Simulation summary

Calculations on monoclinic Fe2C2N3H3F5 [C2/c, monoclinic] with DFT-r2SCAN yield an atomic volume of 10.7 Å^3/atom.